DFT results

Formula, Symmetry, System, Theory, Remark, Result
hexagonal HgGeN2, "P-6m2, #187", lattice parameters set to HgSiN2 values, DFT (LDA), -, mean Fermi velocity 3.685 10⁵ m/s
trigonal IrCu2, "P-3m1, #164", -, DFT (LDA), doubtful, mean Fermi velocity 3.977 10⁵ m/s
hexagonal holmium diboride, "P6/mmm, #191", (0001) in-plane biaxial strain of +2%, DFT-r2SCAN, -, "mean Fermi velocity 5.831 10⁵ m/s; largest spin moment on one atom 3.967 μB; energy relative to the unstrained cell 11.44 meV/atom; mean in-plane stress, positive in tension 7.629 GPa"
hexagonal zirconium mononitride, "P6_3/mmc, #194", -, DFT (LDA), doubtful, mean Fermi velocity 4.647 10⁵ m/s
NaCl-type silver(I) fluoride, -, (001) in-plane biaxial strain of +1.5%, WC, -, mean Fermi velocity 2.152 10⁵ m/s
tetragonal CoCuAl2, "P4/mmm, #123", -, DFT-PBE, doubtful, mean Fermi velocity 5.984 10⁵ m/s
rhombohedral AlCu, "R-3m, #166", -, DFT-PBE, doubtful, mean Fermi velocity 7.697 10⁵ m/s
rhombohedral Fe2PBr, "R-3m, #166", -, WC, -, mean Fermi velocity 1.510 10⁵ m/s; largest spin moment on one atom 0.989 μB